First-principles data

reaction H2* → 2 H* on Ir(111) precovered with 2.5 Me-amd per nm², 1.61 nm² cell, Me-amd: N,N'-dimethylacetamidinate by RPBE//rev-vdW-DF2 (remark: not checked against measurements) -> reaction energy (each species adsorbed separately) -0.62 eV
cubic SrTiO3 (Pm-3m), Pt on Sr's site by DFT-HSE06 (remark: this charge state isn't settled) -> distance from the Pt atom to its nearest neighbour, O (charge 0) 2.02 Å, displacement of the Pt atom from the lattice site (charge 0) 1.58 Å
SiC (F-43m), interstitial H at the core of the 90° Shockley partial dislocation with C core atoms, Burgers vector 1/6⟨112⟩, line along ⟨110⟩, glide plane (111), core structure: glide set, with the double-period reconstruction, one defect per 12.3 Å of line by DFT-r2SCAN (remark: not checked against measurements) -> transition level above the bulk valence band (+1/-1, in the bulk) 1.30 eV
non-crystalline In-Zn oxide of metal composition In:Zn = 1:3, O atom (bonded to 2 In and 2 Zn at 1.96 to 2.47 Å), sample 7, generated by quenching, no defect introduced by HSE06 on r2SCAN geometries (remark: such values missed their lab check; a learned potential made the glass; the sign means little, as η is near 1) -> quadrupole coupling C_Q of ¹⁷O -1.76 MHz
non-crystalline In-Ga oxide of metal composition In:Ga = 1:5, In atom (bonded to 6 O; 3.98 Å from the defect) at an O vacancy holding two H (charge +2; as one H on metal and a hydroxyl; the missing O was bonded to 1 In and 2 Ga; nearest metals Ga at 1.8 Å, Ga at 1.9 Å, In at 2.5 Å, Ga at 3.2 Å and Ga at 3.6 Å) by LAK on r2SCAN geometries (remark: such values missed their lab check, which had only other elements; a learned potential made the glass) -> quadrupole coupling C_Q of ¹¹⁵In 194 MHz
V_N–O complex near the Si3N4/polar GaN interface, 1.4 Å into amorphous Si3N4 from interface 2 (N face, (000-1), of GaN) by DFT-r2SCAN (remark: one site in one model; one charge is only metastable; the same calculation in HSE06 missed its lab check) -> transition level above valence band of GaN (+1/0) 3.00 eV
wet-chemical scission of the organosilicate low-k model compound Si(CH3)2(OH)–OSi(OH)3 at its Si–O bond by two molecules of HF in aqueous medium, with 3 extra water molecules treated explicitly, 1 mol L⁻¹ preassembled etchant, via an associative pathway by ωB97M-V/C-PCM//B3LYP-D4 (remark: this method missed its lab check; the change with temperature is unreliable) -> log10 of the Eyring rate per bond in s⁻¹ (80 °C, 1 mol/L of preassociated etchant) 0.9
a shorted capacitor of wurtzite Al0.67Sc0.33N (0001) between Ru(0001) electrodes, 10 cation planes thick, ordered alloy with zigzag chains of the rarer cation, hcp Ru strained to fit the film, abrupt single-domain model by PBEsol with a finer k-mesh on r2SCAN+rVV10 geometries (remark: the same calculation in r2SCAN+rVV10 missed its lab check; includes any change in the interface's bonding) -> change in the electron barrier on polarization switching (pointing away from the electrode minus toward it) -0.28 eV
Hf0.5Zr0.5O2:(Sr,Ta) in the polar Pca2₁ phase, on 6.25% and 12.5% of cation sites respectively, unstressed, one Hf13Zr13Ta4Sr2O64 SQS, uniform polarization inversion, polar → tetragonal → reversed polar by DFT-PBEsol (remark: not checked against measurements) -> switching barrier 45.6 meV per formula unit, energy of the reversed state relative to the start, with the dopants left in place -14.7 meV per formula unit, spontaneous polarization (half the charge switched along c) 50.9 μC/cm²
a-HfO2 (6.7 F/nm²), F atom (bonded to Cl; F-Cl 1.70 Å) of intact adsorbed ClF3, areal coverage of 0.84 per square nanometer by r2SCAN ΔSCF on r2SCAN+rVV10 geometries (remark: not checked against measurements; one small patch, and a learned potential made the glass; the surface is metastable, as it has a lower form; partly dissociated, with a bond stretched by over 18%; at best metastable, as a reacted form is lower) -> initial-state part of the F 1s shift (relative to F bonded to Cl in gaseous ClF3, 1.61 Å from its heavy neighbour) -1.82 eV
dissociation of MoCl4* into MoCl3* and Cl* on the Si-terminated (112) surface of tetragonal MoSi2 precovered with 16.9 Si/nm², cell cross-section 1.24 nm^2 by RPBE//rev-vdW-DF2 (remark: the layer has a lower arrangement that the search missed; the surface itself rearranges; counts from the reactant's rearranged layer; the barrier may be too low, as DFT didn't follow the whole path; the clean surface's value is doubtful) -> energy of the transition state less that on the clean surface, both relative to the gas 0.39 eV
non-crystalline Ga-Zn oxide of metal composition Ga:Zn = 1:5, Zn atom (bonded to 4 O; 3.96 Å from the defect) at an O vacancy (charge 0; the missing O was bonded to 1 Ga and 3 Zn; nearest metals Zn at 1.6 Å, Ga at 1.6 Å, Zn at 2.4 Å, Zn at 2.4 Å and Ga at 3.2 Å) by DFT-r2SCAN (remark: such values missed their lab check; a learned potential made the glass) -> quadrupole coupling C_Q of ⁶⁷Zn -13.2 MHz, field-gradient asymmetry η 0.52
bare monoclinic-phase ZrO2 (-111) substrate, surface Zr atom (bonded to 6 O, and to Cl of the adsorbate; 1.3 Å below the adsorbate-free surface's top heavy atom; one of 3 alike) beside reacted SiMe2Cl2 (split into C2H6ClSi (on O and Zr) and Cl (on Zr)), areal coverage of 0.75 per square nanometer by r2SCAN ΔSCF on r2SCAN+rVV10 geometries (remark: its lab check passed, but had no case like this; other products may be lower; less sure for a transition metal in a compound) -> core-level Zr 3d5/2 binding-energy shift (relative to the substrate's own line) 0.08 eV, initial-state part of the Zr 3d5/2 shift (relative to the substrate's own line) 0.08 eV, final-state (screening) part of the Zr 3d5/2 shift (relative to the substrate's own line) 0.00 eV
bare AlN(10-10), ordered monolayer of the alcohol C8H18O (R-OH → RO* + H*, R = octyl, H* on a surface anion), 2.59 molecules per nm², 2 per cell by r2SCAN+rVV10 on rev-vdW-DF2 geometries (remark: this kind of calculation missed its lab check; such changes were mostly too negative) -> change in work function on coating (the step in the vacuum level, with no band bending) -0.32 eV
cassiterite (SnO2), complex formed by O-site N and O-site N, charge -1, spin 1/2, about Cs symmetry, nucleus: Sn with 1 N at 2.01 Å and 5 O at 2.09 to 2.10 Å, 3.57 Å from the atom with the most spin by PBEsol on HSE06 geometries -> net spin on the atom (in its Voronoi cell) -0.001 electrons
reaction MoHCp(CO)3* → MoCp(CO)3* + H* on Mo(110) precovered with 9.1 CO per nm², cell cross-section 1.75 nm^2 by harmonic transition-state theory on r2SCAN+rVV10//rev-vdW-DF2 (remark: the same calculation in rev-vdW-DF2 missed its lab check on clean surfaces' barriers; any barrier to entering the layer is left out; may be too fast, as any rise to the separated fragments isn't counted) -> log10 of the reaction probability per collision from the gas (300 °C, if the layer doesn't block it) 0.0
the gas-phase dissociative ionization e⁻ + SbCl2(OtBu) → SbCl(OtBu)⁺ + Cl + 2 e⁻ by PBE0-D3(BJ)//ωB97X-D3(BJ) (remark: not checked against measurements) -> thermochemical threshold energy at 0 K 10.86 eV
the reaction NH3* + Cl* → NH2* + HCl* on Al/Cu-terminated η2-CuAl(001) (axes b < c < a) by r2SCAN+rVV10//rev-vdW-DF2 (remark: the same calculation in rev-vdW-DF2 missed its lab check; a lower minimum lies just before the saddle) -> activation barrier from the separately adsorbed reactants 1.95 eV
monoclinic Ga2O3, complex formed by interstitial H and Ga-site Ge, charge 0, on the Ga site with 4 O at 1.84 to 1.87 Å, atom: O with 3 Ga at 1.85 to 1.95 Å, 2.3 Å from the defect by PBEsol ΔSCF on r2SCAN geometries (remark: such values missed their lab check) -> core-level O 1s binding-energy shift (relative to the same site in the perfect crystal) -0.20 eV, core-level O 1s binding-energy shift (relative to the mean over O's sites in the perfect crystal) -0.42 eV
initially clean Ge(100)-p(2×2) with buckled dimers after adsorption of 6.3 HCl molecules per nm², 1.28 nm^2 surface supercell by r2SCAN+rVV10 (remark: a rebuilt layer, which a real surface needn't reach) -> mean Bader charge before the modification (surface Ge bonded to 1 H of the added atoms) -0.06 e, mean Bader charge after the modification (surface Ge bonded to 1 H of the added atoms) 0.32 e, mean length of the intact back bonds to Ge before the modification (surface Ge bonded to 1 H of the added atoms) 2.501 Å, mean length of the intact back bonds to Ge after the modification (surface Ge bonded to 1 H of the added atoms) 2.438 Å
(0001) surface of β-Si3N4 with NH2 and NH coverages of 6.0 and 6.0 nm⁻², C atom (in a molecule with no bond to the surface; bonded to 2 H and 2 C) of intact adsorbed Si(nPr)(OMe)3, areal coverage of 0.67 per square nanometer by HSE06 ΔSCF on r2SCAN+rVV10 geometries (remark: not checked against measurements) -> core-level C 1s binding-energy shift (relative to C bonded to 2 H and 2 C in gaseous Si(nPr)(OMe)3) -0.81 eV
bare RuAl(110), etch step CH3Cl(g) → CH3 (on 1 Al and 2 Ru) + Cl (on 2 Ru) (CH3Cl breaking its C-Cl bond), 1.00 nm² cell by transition-state theory on RPBE//r2SCAN+rVV10 (remark: not checked against measurements; its electronic state is in doubt; r2SCAN+rVV10's magnetism here may be an artefact) -> log10 of the rate of crossing the barrier in s⁻¹ (from the gas at 1 Torr, per free site, 250 °C) -2.7, log10 of the rate of crossing the barrier in s⁻¹ (from the gas at 1 Torr, per free site, 600 °C) 0.1
YAG (Y3Al5O12) (Ia-3d), Rh on Al's site, on the 16a site with 6 O neighbours at a mean 1.92 Å, with the pure elements as reservoirs by r2SCAN with HSE06 band edges (remark: not checked against measurements) -> formation energy with Fermi level in mid gap 6.42 eV, most stable charge with Fermi level in mid gap 0.00 e
non-crystalline In-Ga oxide of metal composition In:Ga = 2:1, O atom (bonded to 2 In and 1 Ga at 1.84 to 2.13 Å), sample 3, generated by quenching, no defect introduced by HSE06 on r2SCAN geometries (remark: such values missed their lab check; a learned potential made the glass) -> quadrupole coupling C_Q of ¹⁷O 3.14 MHz
Ag-doped Σ13 (431)[-111] symmetric tilt GB in fcc Cu, substitutional at Cu site, 1.02 solute atoms/nm² by LAK + Landauer transport (remark: the same calculation in r2SCAN missed its lab check on pure metals' clean boundaries; may not be converged) -> specific resistance added to the clean boundary's 0.008 fΩ m², specific resistance 0.155 fΩ m², mean electron reflection probability 15.2 %, Landauer conductance per area 0.9789 ×10¹⁵ S/m²
amorphous InGaZnO4, In atom (with a share of the trapped electrons; neighbours O at 2.04, 2.20, 2.23 and 2.37 Å; nearest metal Zn at 2.94 Å; 2.05 Å from the defect) at an O vacancy holding one H (charge -1; as H on metal; the missing O was bonded to 3 In and 1 Zn; nearest metals In at 1.7 Å, Zn at 1.7 Å, In at 2.1 Å, In at 2.5 Å and Ga at 3.6 Å) by HSE06 on r2SCAN geometries (remark: such values missed their lab check, which had only other elements; a learned potential made the glass; it may ionize in a larger cell; metals trap two of the electrons, and in HSE06 such forms are almost never as stable as charge +1) -> quadrupole coupling C_Q of ¹¹⁵In -300 MHz, field-gradient asymmetry η 0.28
post-reactive complex in the gas-phase reaction of WH(O)F3 with H2 to give WH2(O)F2 and HF, in the singlet electronic state by r2SCAN-D4//ωB97X-D3(BJ) (remark: not checked against measurements) -> enthalpy at 298 K relative to the separated reactants 98.3 kJ/mol
γ-InSe (R3m) with Br on 3.12% of the Se sites (5.3×10²⁰ cm⁻³), bulk layered crystal, periodic array of neutral dopants, site beside 3 In (in its layer's upper half, along z), at the undoped r2SCAN+rVV10 lattice, site symmetry 3m, no spin-orbit coupling by TASK on r2SCAN+rVV10 geometries (remark: the same calculation in HSE06 missed its lab check; another form is close in energy, and other methods may prefer it) -> optical effective mass along c (undoped host with as many electrons in rigid bands) 0.389 m_e, optical effective mass perpendicular to c (undoped host with as many electrons in rigid bands) 0.402 m_e
α-PbO2-structured TiO2 with 1 Ti replaced by P and 1 O replaced by N in a cell of 16 formula units, lowest-energy config. found, stress σ = 0, s.g. P1 by r2SCAN+rVV10 (remark: not checked against measurements; the α-PbO2-type cell's phonons weren't tested) -> shortest lattice constant 4.512 Å, middle lattice constant 4.912 Å, longest lattice constant 5.508 Å, volume per formula unit 30.50 Å³, largest displacement from an ideal site 0.54 Å
vitreous TiSi2O6, one N2 molecule, at one cell's bottleneck, in a ring of 2 Ti, 4 Si and 6 O atoms, centred 2.24 Å from the nearest atom of the undisturbed glass, closest contact N to O 2.55 Å, at the transition state by r2SCAN+rVV10 (remark: a learned potential made the glass; bonds of the glass change) -> harmonic wavenumber of the guest with the glass held still (highest mode) 2470 cm-1, harmonic wavenumber of the guest with the glass held still (2nd highest mode) 280 cm-1, harmonic wavenumber of the guest with the glass held still (3rd highest mode) 250 cm-1, harmonic wavenumber of the guest with the glass held still (4th highest mode) 210 cm-1, harmonic wavenumber of the guest with the glass held still (5th highest mode) 140 cm-1
gas-phase oxidative addition CuCp + CH3CH2I → Cu(C2H5)CpI by ωB97M-V//ωB97X-D3(BJ) (remark: this method missed its lab check on transition metals' reaction enthalpies; a species has a lower, rearranged form) -> reaction enthalpy at 298 K -75.6 kJ/mol, Gibbs energy of reaction at 100 °C and 1 bar -18.0 kJ/mol, Gibbs energy of reaction at 200 °C and 1 bar -1.7 kJ/mol, Gibbs energy of reaction at 300 °C and 1 bar 14.5 kJ/mol, Gibbs energy of reaction at 400 °C and 1 bar 30.7 kJ/mol
AlH(CH3)2* → AlH(CH3)* + CH3* on Br-precovered (8.6 nm⁻²) Al/Sc-terminated Al3Sc(111), cell cross-section 1.16 nm^2 by r2SCAN+rVV10//rev-vdW-DF2 (remark: the same calculation in rev-vdW-DF2 missed its lab check on clean surfaces' barriers; no saddle, and the path may rise further) -> energy of the proposed path's top above the adsorbed reactant 1.60 eV, energy of the proposed path's top relative to the gas-phase reactant 0.66 eV